Simulation summary

With optB86b-vdW on r2SCAN geometries, we obtain for Mn migration by the vacancy mechanism in Ti3SiC2 (P63/mmc) (on Si's site, paired with a vacancy of Si) a magnetic moment of Mn at the transition state of 2.60 Bohr magnetons.